Calculations on the band of the O-H stretch of OH bonded to Si (one mode per cell) at the reacting site before the step Sn-O-H* + HfCl4 → Sn-O-HfCl3* + HCl (earlier: SnCl4 binds at O-H and loses Cl as HCl, then H2O replaces the grafted group's Cl with OH, releasing HCl (three times)) on α-cristobalite SiO2(101) slab bearing 4.9 single silanols (≡Si-OH) per square nanometer of surface (slab model with a cell area of 1.6 nm²) with DFT-PBEsol (remark: not checked against measurements) yield a surface-normal component of the infrared intensity per cell of 7.6 km/mol.